crystal & symmetry & system & theory & remark & result \\
\hline
CoPdTeO6 & #163 & absolute temperature 600 K & r²SCAN+U & - & median mean free path of heat-carrying phonons 21 nm; median speed of heat-carrying phonons 3.2 km s⁻¹; median relaxation time of heat-carrying phonons 6.1 ps \\
CuIn3P2S2 & P-4m2 & - & r²SCAN & - & E above hull 15 meV atom⁻¹; atomization energy per atom 3.47 eV/atom; density ρ 4.73 g/cm³ \\
La2CuN2F2 & #139 & absolute temperature 600 K & r²SCAN & - & median mean free path of heat-carrying phonons 6.4 nm; median speed of heat-carrying phonons 2.8 km s⁻¹; median relaxation time of heat-carrying phonons 2.6 ps \\
Li2B2O4(OH)4 & P21/c & at 300 K & r²SCAN+rVV10 & - & median mean free path of heat-carrying phonons 19 nm; median speed of heat-carrying phonons 3.6 km s⁻¹; median relaxation time of heat-carrying phonons 4.7 ps \\
BaSr2CrO5 & #140 & absolute temperature 300 K & r²SCAN+U & - & 50% thermal conductivity accumulation frequency at 100 nm grain size 72 1/cm; 90% thermal conductivity accumulation frequency at 100 nm grain size 329 1/cm \\
Cd2SnGeAs4 & #82 & holes & r²SCAN + spin-orbit coupling & The undoped crystal's own electrons and holes change the coefficient by 10 μV/K or more up to 10¹⁸ per cm³ at 300 K, up to 10¹⁹ at 600 K and up to 10²⁰ at 900 K, and the second set's often at heavier doping and lower temperature too. Those values, of which some even have their sign reversed, hang on the gap, and on giving electrons and holes the same relaxation time. r2SCAN usually makes a gap too narrow. HSE06 gives these bands a gap of 0.39 eV & maximum S²σ/τ at 300 K 7.5 ×10¹⁰ W/(m K² s); maximum S²σ/τ at 600 K 27 ×10¹⁰ W/(m K² s); maximum S²σ/τ at 900 K 49 ×10¹⁰ W/(m K² s) \\
ScSnO2F & #99 & - & r²SCAN & - & maximum longitudinal piezoelectric stress coefficient 0.81 C/m²; highest longitudinal piezoelectric charge constant d 55.6 pC/N; maximum shear piezoelectric charge constant 54.6 pC/N; hydrostatic charge coefficient dh (absolute value) 27.8 pC/N; maximum longitudinal piezoelectric voltage coefficient g33* 455 mV m/N; maximum thickness-mode electromechanical coupling coefficient k_t² 19.8 % \\
vacancy-ordered double perovskite cesium zirconium chloride & - & holes & r²SCAN + spin-orbit coupling & - & thermopower S with 1e+18 carriers/cm³ at 300 K 739 μV K⁻¹; thermopower S with 1e+19 carriers/cm³ at 300 K 540 μV K⁻¹; thermopower S with 1e+20 carriers/cm³ at 300 K 344 μV K⁻¹; thermopower S with 1e+21 carriers/cm³ at 300 K 153 μV K⁻¹ \\